Calculated properties

amorphous InGaZnO4 (cooled at 270 K/ps), O atom (neighbours Ga at 1.87 Å (which has 4 O), Zn at 2.07 Å (3 O), Zn at 2.09 Å (4 O), Zn at 2.14 Å (5 O); 3.24 Å from the defect) at interstitial H (charge -1; as H on metal; nearest metals Zn at 1.7 Å, In at 1.8 Å, Zn at 2.9 Å, Ga at 3.2 Å and In at 3.4 Å) by HSE06 on r2SCAN geometries (remark: such values missed their lab check; a learned potential made the glass; usually not the lowest form at this charge; includes a lasting rearrangement of the glass) -> ¹⁷O NMR quadrupolar coupling parameter C_Q 3.96 MHz, asymmetry parameter η of the electric field gradient tensor 0.17